First-principles data

formula & symmetry & theory & shear modulus [GPa] & Young's modulus [GPa] & Poisson ratio & density [g/cm³] & hydrostatic bulk modulus [GPa] & universal anisotropy index \\
\hline
CaZrS3 & Pnma & r2SCAN & 33.6 & 87.4 & 0.30 & 3.62 & 72.6 & 0.58 \\
LaPd3Ge & Cmcm & r2SCAN & 32.6 & 89.6 & 0.38 & 9.14 & 120 & 0.29 \\
CoPO3F·3H2O & P-1 & r2SCAN+U+rVV10 & 15.9 & 42.7 & 0.35 & 2.67 & 44.8 & 2.7 \\
Ca$_9$Sn$_3$O$_2$ & P$\bar{3}$m1 & r2SCAN & 43.0 & 99.6 & 0.16 & 3.56 & 48.7 & 0.07 \\
La$_2$FeCuN & P4/mmm & r2SCAN & 40.9 & 106 & 0.30 & 6.77 & 87.1 & 1.3 \\
Zr$_4$SnSb$_7$ & Pm & r2SCAN & 58.4 & 144 & 0.24 & 7.65 & 90.8 & 0.17 \\
Nb$_2$NiP & P2$_1$/m & r2SCAN & 118 & 302 & 0.28 & 7.91 & 225 & 0.22 \\
ordered Ba$_{0.25}$Sr$_{0.5}$Ca$_{0.25}$Se & P2/m & r2SCAN+rVV10 & 29.3 & 72.5 & 0.24 & 4.51 & 46.3 & 0.73 \\